First-principles data

r2SCAN run on CuSiAsS (R3m), (11-20) surface, ending in CuSiAsS over CuSiAsS finished: surface energy = 0.63 J/m2
r2SCAN+rVV10 run on CrAgP₂S₆ (P2/c, #13), (100)-oriented surface, outermost layer S, subsurface 2 S finished: surface energy = 0.14 J/m2
r2SCAN run on As₂O₅ (P4₁2₁2, #92), (100)-oriented surface, outermost layer O, subsurface O and As finished: surface energy = 0.73 J/m2
r2SCAN run on PtY₆S₅ (C2/m, #12), (10-1)-oriented surface, outermost layer PtY6S5, subsurface PtY6S5 finished: surface energy = 0.81 J/m2
r2SCAN run on PrO (Fm-3m, #225), (111)-oriented surface, outermost layer half a layer of Pr, subsurface O finished: surface energy = 1.42 J/m2
r2SCAN run on Ru₂Gd₅O₁₂ (C2/m, #12), (11-2)-oriented surface, outermost layer O, subsurface RuO₄ finished: surface energy = 1.03 J/m2
r2SCAN run on Ru₃W (Pmmn, #59), (001)-oriented surface, outermost layer 2 Ru, subsurface WRu finished: surface energy = 2.68 J/m2
r2SCAN run on Ca2ZnCrN4 (Pmn21), (110) surface, ending in Zn over N finished: surface energy = 0.91 J/m2
r2SCAN+rVV10 run on ordered Cd₀.₅Zn₀.₅Se (I-42d, #122), (110)-oriented surface, outermost layer Se, subsurface CdZn finished: surface energy = 0.51 J/m2
r2SCAN run on Au₂Th (P6/mmm, #191), (0001)-oriented surface, outermost layer half a layer of Au, subsurface Th finished: surface energy = 1.17 J/m2
r2SCAN run on calcite CaCO3 (R-3c), (0001) surface, ending in half a plane of Ca over CO3 finished: surface energy = 0.78 J/m2 [observed: CaCO3 (R-3c): surface energy = 0.23 J/m² (single crystal, solid-vapour)]
r2SCAN run on IrFe₃ (P4/mmm, #123), (001)-oriented surface, outermost layer half a layer of Fe, subsurface FeIr finished: surface energy = 2.93 J/m2
r2SCAN run on AlPd₂ (Pnma, #62), (210)-oriented surface, outermost layer PdAl, subsurface Pd finished: surface energy = 1.57 J/m2
r2SCAN run on spinel Ni₃O₄, (111)-oriented surface, outermost layer half a layer of Ni, subsurface Ni and 4 O finished: surface energy = 1.49 J/m2
r2SCAN+rVV10 run on KN₃H₈ (C222₁, #20), (100)-oriented surface, outermost layer half a layer of K, subsurface 2 H finished: surface energy = 0.29 J/m2
r2SCAN run on titanite-type CaSi2O5 (C2/c), (10-1) surface, ending in half a plane of SiO2 over O finished: surface energy = 0.99 J/m2
r2SCAN run on Mg₅CuO₆ (C2/m, #12), (10-1)-oriented surface, outermost layer O, subsurface CuMg₅O₄ finished: surface energy = 0.87 J/m2
r2SCAN+rVV10 run on YbCd2Sb2 (P-3m1), (10-10) surface, ending in Cd (out of CdSb) over Sb (out of CdSb) and Yb finished: surface energy = 0.87 J/m2
r2SCAN run on Ag₂Sr (Imma, #74), (101)-oriented surface, outermost layer 2 Ag, subsurface Sr finished: surface energy = 0.84 J/m2
r2SCAN+rVV10 run on C8H10Cl2MnN4O2 (C2/c), (110) surface, ending in Cl over half a plane of H and H finished: surface energy = 0.21 J/m2
r2SCAN run on InIrO4 (P21/c), (001) surface, ending in O over O and InIr finished: surface energy = 1.53 J/m2
r2SCAN run on LaPS (Pnma, #62), (001)-oriented surface, outermost layer S, subsurface S and La finished: surface energy = 0.52 J/m2
r2SCAN run on AuMgSr (Pnma, #62), (100)-oriented surface, outermost layer Sr, subsurface Mg finished: surface energy = 0.74 J/m2
r2SCAN+U run on Na2Ni(SeO4)2·2H2O (P-1), (01-1) surface, ending in Na over H finished: surface energy = 0.33 J/m2